Calculations on the etch step (*NH)2(*O)SiF + HF(g) + NH3(g) → (*NH)(*O)SiF2···*NH2 + NH3(g) (HF adding across the Si-N back bond, with NH3 as the proton's relay; NH in place of two of the site's O neighbours) on α-cristobalite SiO2(101) with 4.9 single silanols per nm² (1.63 nm² cell) with r²SCAN+rVV10 yield an equilibrium length of the newly formed Si-F bond in the optimized product structure of 1.62 Å and an equilibrium length of the newly formed N-H bond in the optimized product structure of 1.02 Å.
Calculations on an O atom (bonded to 3 In and 1 Ga; 3.19 Å from the defect) at interstitial H (charge -1; as H on metal; nearest metals Ga at 1.7 Å, In at 2.0 Å, In at 2.4 Å, In at 3.2 Å and Ga at 3.4 Å) in a-InGaZnO₄ at a low density of 4.75 g/cm³ with HSE06 on r²SCAN geometries (remark: such values missed their lab check; a learned potential made the glass; usually not the lowest form at this charge) yield a ¹⁷O quadrupole coupling C_Q (eQV_zz/h) of -2.89 MHz.